Calculated properties

LaIr<sub>2</sub>B<sub>2</sub>C (space group I4/mmm) by rev-vdW-DF2 → density of states within about 0.2 eV of the Fermi level 0.409 states/eV per atom
Ca<sub>4</sub>H<sub>3</sub>F<sub>5</sub> (space group Pm) by GGA-PBEsol → energy of mixing from CaF2 and CaH2 in the Pnma structure 23.66 meV/atom
CoIn<sub>2</sub>(1 0 1) slab (space group I4/mcm), t<sub>film</sub> = 4.2 Å by GGA-PBEsol → computed smallest direct gap 0.226 eV
In4AlAs5 (space group I-4), (100) surface, 19.0 Å film by r²SCAN+rVV10 → electron affinity 3.79 eV
Mg<sub>8</sub>LaAg<sub>4</sub> (space group I4/mmm), neutral lanthanum vacancy (V<sub>La</sub>), 52-atom cell, chemical potentials of the pure elements by SCAN (remark: doubtful: it includes the strain energy of another functional's geometry) → defect formation energy 2.38 eV
Cs<sub>2</sub>LiCrI<sub>6</sub> (space group P-3m1), sulfur incorporated on the iodine sublattice (S<sub>I</sub>), site fraction 1/18 by PBEsol+DMFT → largest lasting moment of a d shell in the paramagnet 3.394 μB, largest instantaneous moment of a d shell 3.572 μB
WMoSSe3 (space group Pmm2), neutral S-on-Se antisite (site 2 of 3), 48-atom cell, from the pure elements by rVV10 → defect formation energy -0.58 eV
Ga<sub>3</sub>AlBAs<sub>5</sub> (space group Cm), iron incorporated on the gallium sublattice (Fe<sub>Ga</sub>) (site 2 of 3), site fraction 1/15 by HSE06+SOC (remark: doubtful) → computed widest gap near the Fermi level 1.192 eV, computed gap between filled and empty levels 0.501 eV
Hf<sub>4</sub>CoP (space group P4/mcc) by HSE06 hybrid DFT → density of states within about 0.4 eV of the Fermi level 0.644 states/eV per atom
A15 Nb<sub>3</sub>Si, ruthenium incorporated on the niobium sublattice (Ru<sub>Nb</sub>), site fraction 1/24 by r2SCAN meta-GGA → density of states within about 0.4 eV of the Fermi level 0.908 states/eV per atom
PdPt<sub>19</sub>Al<sub>12</sub> (space group Cm) by MS-B86bl → density of states within about 0.4 eV of the Fermi level 0.289 states/eV per atom
PtAgHg<sub>3</sub>Cu<sub>3</sub> (space group Pmmm) by r2SCAN meta-GGA (remark: doubtful: the cell and its end members may not have kept one structure) → energy of mixing from PtHg4Cu3 and PtAg4Cu3 in the Pmmm structure -9.204 meV/atom